Q: What does r²SCAN+rVV10 give for ZnIn2Te4(100) [I-4] with a ZnTe(110) [F-43m] overlayer?
A: The ideal work of separation is 0.114 J m⁻², the shortest interatomic distance across the interface is 2.93 angstrom and the interface dipole Δ is 0.240 eV.